First-principles data

Crystal & Space group & System & Functional & Remark & Result & experiment \\
\hline
Sr$_2$CrNbO$_6$ & C2/m & pressure: 4 GPa & PBEsol+DMFT & not the ground state & maximum PM-phase persistent d-shell moment 2.868 Bohr magnetons; largest instantaneous d-shell moment m$_{inst}$ 3.030 Bohr magnetons & - \\
Be$_3$ZnSe$_4$ & P-43m & pressure: 7.5 GPa & LAK & - & atomic volume 18 Å^3/atom & - \\
TaSi & Pnma & +1% uniaxial strain along [001], other dimensions held & r2SCAN meta-GGA & - & minimum optical phonon frequency ω$_{min}$ at the Γ point (imaginary modes negative) 95.90 1/cm & - \\
caesium chloride & P6$_3$/mmc & - & HSE06 hybrid DFT & - & theoretical electronic band gap 6.0 eV & CsCl (CsCl type, Pm-3m): band gap = 8.3 eV (mostly low-temperature values) \\